| Crystal | System | Functional | Remark | Highest-frequency Γ mode without LO–TO splitting [cm^-1] |
|---|---|---|---|---|
| B2 PtTi | at a pressure of 9 GPa | DFT (PBEsol) | without LO-TO splitting | 176 |